First-principles data

DFT (PBEsol) gives tetragonal LaCu₂GaSn [#129] (remark: doubtful) a density of electronic states g(E) within roughly 0.2 eV on either side of the Fermi level of 0.443 states/eV per atom.
DFT (PBEsol) gives a (001)-oriented surface of D0a MoNi₃ (8.8 Å film) a density of electronic states g(E) within roughly 0.2 eV on either side of the Fermi level of 0.810 states/eV per atom.
PBEsol+SOC predicts that a (100)-oriented surface of tetragonal HfMn₂P₂ [#139] (3.8 Å film) has a density of electronic states g(E) within roughly 0.2 eV on either side of the Fermi level of 0.690 states/eV per atom, a largest local magnetic moment (spin contribution) of 3.055 μB and a maximum magnitude of the site-projected orbital moment of 0.025 μB.
DFT (PBEsol) gives a slab model of the (100) surface of TiPd₂Sn (about 8 Å thick ({110} on the underlying tetragonal axes), with Pt for the outermost Pd) a density of electronic states g(E) within roughly 0.2 eV on either side of the Fermi level of 0.968 states/eV per atom.
DFT (PBEsol) gives a (010)-oriented surface of orthorhombic V₅Cu [#65] (18.0 Å film) a density of electronic states g(E) within roughly 0.2 eV on either side of the Fermi level of 1.407 states/eV per atom.
r2SCAN meta-GGA predicts that orthorhombic Pd₃AuIn [#63] has a density of electronic states g(E) within roughly 0.2 eV on either side of the Fermi level of 0.410 states/eV per atom.
r2SCAN meta-GGA gives a (100)-oriented surface of tetragonal Pu₂Ni₂Sn [#127] (7.0 Å film) (remark: not the ground state) a density of electronic states g(E) within roughly 0.2 eV on either side of the Fermi level of 0.999 states/eV per atom, a spin polarisation near the Fermi level of 69.46 % and a largest local magnetic moment (spin contribution) of 5.399 μB.
r2SCAN meta-GGA predicts that tetragonal Sr₂MgAg [#123] has a density of electronic states g(E) within roughly 0.2 eV on either side of the Fermi level of 0.854 states/eV per atom.
HSE06 hybrid DFT gives the (110) surface of Y4AgIn [P4/mmm] (10.0 Å film) a density of electronic states g(E) within roughly 0.2 eV on either side of the Fermi level of 0.919 states/eV per atom.
DFT (PBEsol) predicts that tetragonal AuCu₄ [#87] has a density of electronic states g(E) within roughly 0.2 eV on either side of the Fermi level of 0.297 states/eV per atom, a Voigt–Reuss–Hill shear modulus of 48.46 GPa, a Young's modulus (Voigt–Reuss–Hill average) of 132.8 GPa, a second-order elastic constant C11 of 224.3 GPa, a second-order elastic constant C12 of 131.6 GPa and a second-order elastic constant C13 of 154.1 GPa.
DFT (PBEsol) gives a (100)-oriented surface of tetragonal BaMg₂PtAu [#107] (6.6 Å film) (remark: doubtful) a density of electronic states g(E) within roughly 0.2 eV on either side of the Fermi level of 0.308 states/eV per atom.
HISS gives a (110)-oriented surface of tetragonal Sr₂PdAg [#123] (5.3 Å film) (remark: doubtful) a density of electronic states g(E) within roughly 0.2 eV on either side of the Fermi level of 0.420 states/eV per atom.